Q: What does r2SCAN give for wolfram (space group Im-3m, no. 229) (in compression along [110], other stresses relaxed)?
A: The smallest tungsten–tungsten separation at maximum stress between atoms that were neighbours at zero strain is 2.6 angstrom and the maximum W-W distance at maximum stress among pairs that are neighbors at zero strain is 3.36 angstrom.